compound & system & method & remark & result \\
\hline
amorphous HfO2 with 6.7 OH per nm² & bis(cyclopentadienyl)dimethylhafnium adsorbed on a full inhibitor layer of acetylacetone (enol) (bound by Hacac + OH* → C5H7O2* + H2O; 3.3 per nm²), less one molecule per cell,, 1.19 nm² cell, gas at 10 Pa & transition-state theory on optB88-vdW//r2SCAN+rVV10 & not checked against measurements; one patch of a glass that a learned potential made; with estimated vibrations & log10 of the equilibrium fractional coverage by the intact molecule at 250 °C, ignoring reactions -7.1 \\
amorphous TiO2 with 4.1 OH per nm² & MoO2Cl2 adsorbed on a full inhibitor layer of butylphosphonic acid (bound by BuPO3H2 + OH* → PC4H10O3* + H2O; 3.4 per nm²), less one molecule per cell,, 1.46 nm² cell, gas at 10 Pa & transition-state theory on rev-vdW-DF2//r2SCAN+rVV10 & not checked against measurements; one patch of a glass that a learned potential made; the reference layer relaxed to a lower form; with estimated vibrations & log10 of the equilibrium fractional coverage by the intact molecule at 400 °C, ignoring reactions -8.1 \\
a-Si3N4 slab terminated by NH2 (4.3 nm⁻²) and NH (4.3 nm⁻²) & tricarbonyl(trimethylenemethane)ruthenium adsorbed on a full inhibitor layer of CF3COOH (bound by CF3COOH + NH2* → C2O2F3* + NH3; 3.4 per nm²), less one molecule per cell,, 1.16 nm² periodic slab, gas held at 10 Pa & transition-state theory on rev-vdW-DF2//r2SCAN+rVV10 & not checked against measurements; one patch of a glass that a learned potential made; the slab has a lower form; with estimated vibrations & log10 of the equilibrium fractional coverage by the intact molecule at 250 °C, ignoring reactions -8.7 \\
Ru (0001), bare & (2,4-dimethylpentadienyl)(ethylcyclopentadienyl)ruthenium adsorbed on a full inhibitor layer of butylphosphonic acid (bound by BuPO3H2 → PC4H10O3* + ½ H2; 5.7 per nm²), less one molecule per cell,, 1.57 nm² periodic slab, gas held at 10 Pa & transition-state theory on optB88-vdW//r2SCAN+rVV10 & not checked against measurements; the reference layer relaxed to a lower form; with estimated vibrations & log10 of the equilibrium fractional coverage by the intact molecule at 250 °C, ignoring reactions -8.5 \\
model SiOCH: methylated a-SiO2, 2.8 Si-CH3 nm⁻², 1.4 OH nm⁻² & bis(ethylcyclopentadienyl)ruthenium adsorbed on a full inhibitor layer of bis(dimethylamino)dimethylsilane (bound by SiMe2(NMe2)2 + H* → SiC4H12N* + C2H7N; 0.7 per nm²), 1.45 nm² periodic slab, gas held at 10 Pa & transition-state theory on ωB97M-V//r2SCAN+rVV10 & not checked against measurements; one patch of a glass that a learned potential made; the slab may have a lower form; with estimated vibrations & log10 of the equilibrium fractional coverage by the intact molecule at 250 °C, ignoring reactions -6.7 \\
W (110), bare & Mo(CO)6 adsorbed on a full inhibitor layer of ethanol (bound by EtOH → C2H5O* + ½ H2; 6.7 per nm²), 1.48 nm² periodic slab, gas held at 10 Pa & transition-state theory on r2SCAN+rVV10 & not checked against measurements; it binds more strongly between the inhibitors; with estimated vibrations & log10 of the equilibrium fractional coverage by the intact molecule at 250 °C, ignoring reactions -9.3 \\
bare TiN(100) & MoCl5 adsorbed on a full inhibitor layer of trichloro(propyl)silane (bound by Si(nPr)Cl3 → SiC3H7Cl2* + Cl*; 1.7 per nm²), less one molecule per cell,, 1.78 nm² cell, gas at 10 Pa & transition-state theory on optB88-vdW//r2SCAN+rVV10 & not checked against measurements; its electronic state is in doubt; with estimated vibrations & log10 of the equilibrium fractional coverage by the intact molecule at 400 °C, ignoring reactions 0.0 \\
native oxide of Co metal (wurtzite CoO(0001) model, 5.7 bridging OH groups per nm²) & bis(ethylcyclopentadienyl)ruthenium adsorbed on a full inhibitor layer of acetic acid (bound by AcOH + OH* → C2H3O2* + H2O; 5.7 per nm²), less one molecule per cell,, 1.40 nm² periodic slab, gas held at 10 Pa & transition-state theory on optB88-vdW//r2SCAN+rVV10 & not checked against measurements; this method nearly closes the oxide's gap; with estimated vibrations & log10 of the equilibrium fractional coverage by the intact molecule at 250 °C, ignoring reactions -5.6 \\
Co (0001), bare & WF6 adsorbed, 0.84 nm² periodic slab, gas held at 10 Pa & transition-state theory on rev-vdW-DF2//r2SCAN+rVV10 & this method missed its lab check on desorption & log10 of the equilibrium fractional coverage by the intact molecule at 250 °C, ignoring reactions -11.9 \\
Mo native oxide, modeled as a-MoO3 with 4.1 OH/nm² & MoCl5 adsorbed on a full inhibitor layer of aniline (bound by aniline + OH* → C6H6N* + H2O; 2.7 per nm²), less one molecule per cell,, 1.46 nm² periodic slab, gas held at 10 Pa & transition-state theory on HSE06-D3(BJ)//r2SCAN+rVV10 & not checked against measurements; one patch of a glass that a learned potential made; with estimated vibrations & log10 of the equilibrium fractional coverage by the intact molecule at 400 °C, ignoring reactions -0.5 \\
hydroxylated m-ZrO2(-111) with 4.5 bridging OH/nm² & H2O adsorbed on a full inhibitor layer of (dimethylamino)trimethylsilane (bound by SiMe3(NMe2) + H* → SiC3H9* + C2H7N; 3.0 per nm²), 1.33 nm² periodic slab, gas held at 10 Pa & transition-state theory on rev-vdW-DF2//r2SCAN+rVV10 & r2SCAN+rVV10 missed its lab check on layers' densities and losses & log10 of the equilibrium fractional coverage by the intact molecule at 250 °C, ignoring reactions -6.2 \\
amorphous WO3 with 4.1 OH per nm² (a model of tungsten's native oxide) & 3-hexyne adsorbed, 1.46 nm² cell, gas at 10 Pa & transition-state theory on r2SCAN+rVV10 & not checked against measurements; one patch of a glass that a learned potential made & log10 of the equilibrium fractional coverage by the intact molecule at 250 °C, ignoring reactions -4.9 \\
amorphous Al2O3 with 7.2 OH/nm² & WF6 adsorbed, 1.11 nm² periodic slab, gas held at 10 Pa & transition-state theory on optB88-vdW//r2SCAN+rVV10 & not checked against measurements; includes a surface proton's move; one patch of a glass that a learned potential made; the slab has a lower form & log10 of the equilibrium fractional coverage by the intact molecule at 250 °C, ignoring reactions -0.2 \\
Mo (110), bare & trichloro(propyl)silane adsorbed, 1.12 nm² periodic slab, gas held at 10 Pa & transition-state theory on rev-vdW-DF2//r2SCAN+rVV10 & this method missed its lab check on desorption & log10 of the equilibrium fractional coverage by the intact molecule at 250 °C, ignoring reactions -5.6 \\